First-principles data

Within ωB97M-V//r2SCAN+rVV10, the reaction Al(CH3)3* → Al(CH3)3(g) at the added Al atom (originally bonded to 5 F) on α-AlF3(01-12) with one added AlF3 unit (1.92 nm² cell) (remark: not checked against measurements; a state may be metastable) is found to have a desorption energy of the etch product of 2.01 eV.

The reaction Al(acac)* + 2 F* → Al vacancy + AlF2(acac)(g) at a top Al atom (originally bonded to 3 O and 3 F) on F-terminated α-Al2O3(0001) (15.3 F/nm²) (A = 1.37 nm² per surface cell) was studied in RPBE//r2SCAN+rVV10 (remark: not checked against measurements), where its desorption energy of the etch product equals -0.87 eV.

Within HSE06-D3(BJ)//r2SCAN+rVV10, the reaction Hf(hfac)* + 3 F* → Hf vacancy + HfF3(hfac)(g) at a top Hf atom (originally bonded to 5 F and 1 O) on amorphous HfO2 with 6.7 F/nm² (A = 1.19 nm² per surface cell) (remark: not checked against measurements; a state may be metastable; one patch of a glass that a learned potential made; the surface is metastable, as it has a lower form) is found to have a desorption energy of the etch product of 4.34 eV.